Computed values

| Formula | Case | Theory | Result |
|---|---|---|---|
| initial TS of Si-N bond breaking in Si(NHSiH₃)₂(NH₂)-NH₂ (silicon nitride cluster model) by HF₂⁻ in the presence of NH₄⁺ in aqueous solution | 3 further explicit waters, etchant at 1 mol/L, its parts already together, associative path; at this point: Si-F forms | B3LYP-D4/C-PCM | Si-N distance (bond to the leaving group) 1.854 Å; magnitude of the imaginary frequency 114 cm-1; Si-F distance (forming bond) 2.275 Å; angle between the forming bond and the bond to the leaving group 77 degrees |
| TS2 for cleavage of the Si–N bond of SiF₃–NHSiH₃ (silicon nitride cluster model) by aqueous H₃PO₄ | 6 further explicit waters, etchant at 1 mol/L, associative path; at this point: H transfer | B3LYP-D4/C-PCM | Si-N distance (bond to the leaving group) 1.791 Å; magnitude of the imaginary frequency 965 cm-1 |
| initial TS of Si-N bond breaking in Si(NH₂)(OH)₂-NH₂ (silicon nitride cluster model) by HF₂⁻ in the presence of NH₄⁺ in aqueous solution | 3 further explicit waters, etchant at 1 mol/L, its parts already together, associative path; at this point: Si-F forms | B3LYP-D4/C-PCM | Si-N distance (bond to the leaving group) 1.866 Å; magnitude of the imaginary frequency 103 cm-1; Si-F distance (forming bond) 2.470 Å; angle between the forming bond and the bond to the leaving group 174 degrees |
| third intermediate in the aqueous cleavage of the Si-N bond of Si(CH3)(NH2)2-NHSiH3 (a cluster model of SiCN) by F⁻ with NH4⁺ | 3 further explicit waters, etchant at 1 mol/L, its parts already together, associative path; at this point: adduct | B3LYP-D4/C-PCM | Si-N distance (bond to the leaving group) 2.189 Å; Si-F distance (new bond) 1.715 Å; angle between the new bond and the bond to the leaving group 175 degrees |
| second transition state in the aqueous cleavage of the Si-N bond of Si(OSiH3)2(NH2)-NHSiH3 (a cluster model of silicon oxynitride) by two HF | 3 further explicit waters, etchant at 1 mol/L, its parts already together, associative path; at this point: 2 H transfers | B3LYP-D4/C-PCM | Si-N distance (bond to the leaving group) 1.786 Å; magnitude of the imaginary frequency 969 cm-1 |
| the second intermediate in the aqueous cleavage of the Si-N bond of Si(NH2)F2-N(SiH3)2 (a cluster model of silicon nitride) by H3PO4 with H3O⁺ | 3 further explicit waters, etchant at 1 mol/L, its parts already together, associative path; at this point: adduct | B3LYP-D4/C-PCM | Si-N distance (bond to the leaving group) 1.790 Å |
| second intermediate in the aqueous cleavage of the Si-N bond of SiF2-NH in the ring SiF2NH(SiH2NH) (a cluster model of silicon nitride) by HF | 3 further explicit waters, etchant at 1 mol/L, associative path; at this point: adduct | B3LYP-D4/C-PCM | Si-N distance (bond to the leaving group) 2.032 Å |
| third transition state in the aqueous cleavage of the Si-N bond of Si(OSiH3)(NH2)2-NHSiH3 (a cluster model of silicon oxynitride) by H2PO4⁻ | 3 further explicit waters, etchant at 1 mol/L, associative path; at this point: Si-N breaks | B3LYP-D4/C-PCM | Si-N distance (bond to the leaving group) 2.882 Å; magnitude of the imaginary frequency 44 cm-1 |
| the reactant complex of the gas-phase ligand exchange Cu(iPr-amd) + SiH2I2 → CuI + SiH2IN(C(CH3)(NCH(CH3)2))(CH(CH3)2) | singlet; iPr-amd: N,N'-diisopropylacetamidinate | ωB97X-D3(BJ) | Si-N distance (bond that the reaction forms) 3.78 Å; Si-N Mayer bond order (bond that the reaction forms) 0.03 |
| fourth transition state in the aqueous cleavage of the Si-N bond of Si(NHSiH₃)₂(NH₂)-NHSiH₃ (a cluster model of silicon nitride) by HF | 3 further explicit waters, etchant at 1 mol/L, associative path; at this point: Si-N breaks | B3LYP-D4/C-PCM | Si-N distance (bond to the leaving group) 2.523 Å; magnitude of the imaginary frequency 110 cm-1 |
| first intermediate (IM1) in the aqueous reaction of the H₂PO₄⁻ ion with Si(NH₂)₂(OH)-N(SiH₃)₂ (silicon nitride cluster model, Si-N cleavage) | 3 further explicit waters, etchant at 1 mol/L, associative path; at this point: adduct | B3LYP-D4/C-PCM | Si-N distance (bond to the leaving group) 1.752 Å |
| TS-1 of the aqueous hydrolytic cleavage of the Si–N bond of SiF₃–NHSiH₃ (cluster representing Si3N4) by water | 2 further explicit waters, in pure water, associative path; at this point: Si-O forms | B3LYP-D4/C-PCM | Si-N distance (bond to the leaving group) 1.674 Å; magnitude of the imaginary frequency 35 cm-1; Si-O distance (forming bond) 3.023 Å; angle between the forming bond and the bond to the leaving group 70 degrees |